{"compound": "an O vacancy with added F near the interface of monoclinic HfO2(001) on amorphous SiO2", "system": "6.2 Å into the amorphous SiO2 from interface 1", "method": "r²SCAN", "remark": "one site in one model; shallow levels aren't counted", "stable charge with the Fermi level at the VBM of monoclinic HfO2 [e]": 1, "stable charge with the Fermi level at the CBM of monoclinic HfO2 [e]": -1}